DFT results

With DFT (LDA), we obtain for perovskite (SrTiO3)_4 containing 1 substitutional Ba at Sr positions ((001) film clamped to the lattice of SrVO3, space group Cmm2) (remark: not checked against measurements; for one orientation of the dopants) a strain energy with respect to the stress-free structure of 87.8 meV per formula unit, a ½(σ_11 + σ_22) in the film plane (positive when tensile) of -9.0 GPa and a biaxial strain (positive = tensile) of -2.66 %.

Calculations on the gas-phase dissociative ionization e⁻ + Si(CF3)Cl3 → Si(CF3)Cl2⁺ + Cl + 2 e⁻ with PBE0-D3(BJ)//ωB97X-D3(BJ) (remark: not checked against measurements) yield a thermodynamic threshold energy at 0 K of 12.89 eV.

With DFT-PBEsol, we obtain for vacancy-compensated Cd-doped Pca2₁ Hf0.5Zr0.5O2, Cd on 9.38% of cation sites and vacancies on 4.69% of O sites (fully relaxed, one Zr15Hf14Cd3O61 special quasirandom structure (SQS), single-domain, x_1 along the long axis and x_3 along P, with P referenced to fluorite) (remark: not checked against measurements; the polar phase is strongly distorted; a more distorted form of the stress-free polar phase is lower; functionals disagree widely) a piezoelectric modulus e33 of -0.34 C/m².

Calculations on interstitial F next to interstitial H in InGaZnO4 [P2/m] (Ga and Zn ordered in rows, charge +1, spin 1/2, about C1 symmetry, nucleus: Ga with 4 O at 1.81 to 1.86 Å, 2.6 Å from the atom with the most spin) with PBEsol on HSE06 geometries (remark: a lower, rearranged state exists; the isotropic part lacks core polarization) yield an A_iso(⁶⁹Ga) of -29.9 MHz and an anisotropic part (A∥ − a_iso)/2 of the ⁶⁹Ga hyperfine interaction of 0.56 MHz.